Simulation summary

OH-terminated amorphous HfO$_2$ (6.7 OH nm⁻²), W atom (in Cl5W; bonded to 5 Cl, and to O of the surface) of reacted WCl6 (split into Cl5W (on Hf and O) and Cl (on Hf)), adsorption density 0.84 nm⁻² | r2SCAN+rVV10 (remark: one small patch, and a learned potential made the glass; other products may be lower) | minimum W–Cl bond length 2.24 Å | maximum W–Cl bond length 2.49 Å | length of the W-O bond to the substrate 1.75 Å | height h above the top non-H atom of the adsorbate-free slab 1.2 Å